{"formula": "beta-ZrF4 (-111)", "case": "top Zr atom (originally bonded to 6 F) carrying 1 PMe3, surface area of 1.80 nm² per cell", "xc": "r2SCAN+rVV10", "remark": "a state may be metastable", "atomic charge of Zr from Bader analysis [e]": 2.79, "Σq_Bader over the ligands [e]": 0.26, "displacement of the Zr atom away from the surface [Å]": 0.13, "shortest bond distance from the Zr atom to the surface [Å]": 2.06, "remaining surface coordination of the Zr atom, ligands excluded": 5}